Calculated properties

Crystal  Symmetry  System  Functional  Result
CaHgF4  P4/mmm  -  r²SCAN  bulk modulus 97 GPa
MgMnCrO4  C2/c  element: Mg  r2SCAN+U  mean binding energy of the Mg 6.55 eV per atom; mean voltage for removing all the Mg 3.27 V; swelling with the Mg, against the emptied crystal 10.6 %; energy above rivals with all the Mg removed 169 meV per atom; mean voltage of taking out all its Mg 3.27 V
orthorhombic La<sub>2</sub>CoO<sub>4</sub>  Cmce  double counting: following, kelvin: 600  PBEsol+DMFT at 600 K  magnetic ions' share of the states at the poorer edge of the gap by DMFT, taken as 0 if there is no gap or a wide band sets it 9 %; mean lasting moment of the Co atoms by DMFT 2.8 μB
RuSiI  P4/nmm  -  optB86b-vdW  volume 27.1 Å³ per atom